First-principles data

We ran DFT-PBEsol on AgY4Ga3 (P4/mmm) and found that its electron-phonon resistivity at 300 K is 46.0 μΩ cm.